With HSE06, we obtain for RbGaSe2 (space group I4/mcm) a volume of 29.0 Å³ per atom.
With r2SCAN, we obtain for AlRu$_{6}$Si$_{2}$Ti$_{3}$ (space group Immm) a volume of 13.4 Å³ per atom.
With r2SCAN+U+rVV10, we obtain for Ba6Ti4O13(O2) (space group P4/nmm) a volume of 14.1 Å³ per atom.
Calculations on B$_{6}$CaO$_{18}$Sr$_{6}$Zr (space group R$\bar{3}$) with r2SCAN+rVV10 yield a volume of 12.5 Å³ per atom.